crystal & space group & system & functional & net moment [μB per atom] \\
\hline
Fe$_4$Mn$_3$Pt & #123 & - & DFT-PBE & 1.84 \\
CrSn$_2$ & - & slab model of the (0001) surface, ≈10-Å-thick layer & DFT-PBEsol & 0.98 \\